First-principles data

formula & symmetry & case & functional & remark & Δσ_ideal/σ_ideal(pure host) [%] \\
\hline
Cu & Fm-3m & ordered substitutional alloy with Pt occupying 1/16 of the Cu sites, neutral Cu15Pt cell with Im-3m symmetry, [110] tension, lateral contraction and shears free to relax & GGA-PBEsol & not checked against measurements; earlier instabilities weren't tested; too small to tell from the k-mesh's error & 1.3 \\